Calculated properties

* MnZn [Pm-3m, cubic], (110) face, slab thickness = 4.2 Å: DFT (PBEsol) average nearest-neighbor distance ⟨d_NN⟩ 2.597 angstrom, geometric slab thickness excluding atomic radii 2.674 angstrom, minimum distance between any two atoms 2.597 angstrom
* manganosite (MnO), (001) face, slab thickness = 13.0 Å: DFT (PBEsol) (remark: not the ground state) average nearest-neighbor distance ⟨d_NN⟩ 2.171 angstrom, geometric slab thickness excluding atomic radii 11.08 angstrom, minimum distance between any two atoms 2.171 angstrom
* GaBSb2 [R3m, rhombohedral], (11-20) face, slab thickness = 6.1 Å: DFT (PBE) average nearest-neighbor distance ⟨d_NN⟩ 2.256 angstrom, geometric slab thickness excluding atomic radii 4.743 angstrom, minimum distance between any two atoms 1.733 angstrom
* LuF3 [P-3m1], (10-10) surface, 13.4 Å film: DFT (PBE) average nearest-neighbor distance ⟨d_NN⟩ 2.159 angstrom, geometric slab thickness excluding atomic radii 12.14 angstrom, minimum distance between any two atoms 2.118 angstrom
* cubic ZrC, (001) face, slab thickness = 4.7 Å: DFT (PBE) average nearest-neighbor distance ⟨d_NN⟩ 2.211 angstrom, geometric slab thickness excluding atomic radii 2.211 angstrom, minimum distance between any two atoms 2.211 angstrom
* Zn2AsI [P3m1, trigonal], (11-20) face, slab thickness = 4.2 Å: DFT (PBEsol) average nearest-neighbor distance ⟨d_NN⟩ 2.415 angstrom, geometric slab thickness excluding atomic radii 2.960 angstrom, minimum distance between any two atoms 2.338 angstrom
* rock-salt RbBr, (110) face, slab thickness = 14.5 Å: DFT (PBEsol) average nearest-neighbor distance ⟨d_NN⟩ 3.359 angstrom, geometric slab thickness excluding atomic radii 12.01 angstrom, minimum distance between any two atoms 3.323 angstrom
* AlB2N3 [P3m1, trigonal], (11-20) face, slab thickness = 8.2 Å: DFT (PBEsol) average nearest-neighbor distance ⟨d_NN⟩ 1.563 angstrom, geometric slab thickness excluding atomic radii 7.440 angstrom, minimum distance between any two atoms 1.441 angstrom
* Ag, (111) film, about 7 Å thick, with Fe for the outermost Ag: DFT (PBE) average nearest-neighbor distance ⟨d_NN⟩ 2.781 angstrom, z_max − z_min of the atomic positions 4.415 angstrom, substituent–host NN distance in the slab 2.781 angstrom
* LaRhGe3 [I4mm, tetragonal], (100) face, slab thickness = 8.9 Å: DFT (PBE) average nearest-neighbor distance ⟨d_NN⟩ 2.598 angstrom, geometric slab thickness excluding atomic radii 6.936 angstrom, minimum distance between any two atoms 2.383 angstrom
* ordered Ta0.2Nb0.8Ru [C2/m, monoclinic], (100) face, slab thickness = 13.2 Å: r2SCAN meta-GGA average nearest-neighbor distance ⟨d_NN⟩ 2.597 angstrom, geometric slab thickness excluding atomic radii 11.73 angstrom, minimum distance between any two atoms 2.508 angstrom
* PdNiInSb, (100)-oriented slab, thickness: approx. 7 Å, indexing: ordered cell, substitution: Sn for outermost In: DFT (PBEsol) average nearest-neighbor distance ⟨d_NN⟩ 2.548 angstrom, z_max − z_min of the atomic positions 5.894 angstrom, substituent–host NN distance in the slab 2.609 angstrom
* CaF2-type CoSi2, (111) face, slab thickness = 18.4 Å: DFT (PBEsol) average nearest-neighbor distance ⟨d_NN⟩ 2.291 angstrom, geometric slab thickness excluding atomic radii 16.67 angstrom, minimum distance between any two atoms 2.268 angstrom
* rhombohedral LaCuO3, (11-20) face, slab thickness = 11.0 Å: DFT (PBEsol) average nearest-neighbor distance ⟨d_NN⟩ 1.988 angstrom, minimum distance between any two atoms 1.847 angstrom
* wurtzite MgTe [P63mc], (10-10) surface, 7.9 Å film: DFT (PBEsol) average nearest-neighbor distance ⟨d_NN⟩ 2.720 angstrom, geometric slab thickness excluding atomic radii 5.853 angstrom, minimum distance between any two atoms 2.678 angstrom
* BiSbI5Br, two-dimensional crystal: DFT (PBE) average nearest-neighbor distance ⟨d_NN⟩ 2.995 angstrom, z_max − z_min of the atomic positions 3.680 angstrom, lattice constant a 7.636 angstrom, b-axis lattice constant 7.642 angstrom, average distance between I and its 2 nearest neighbours 3.086 angstrom, average distance between Br and its 2 nearest neighbours 2.901 angstrom